Simulation summary

Q: What does PBEsol give for SnSiO3 (Pm-3m)?
A: The C$_{44}$ is 198.5 GPa, the Poisson's ratio from the Hill-averaged bulk and shear moduli is 0.254, the isotropic aggregate V$_{P}$ is 7.801 km/s, the polycrystalline transverse sound velocity is 4.477 km/s and the Θ$_{D}$ (elastic) is 688.0 K.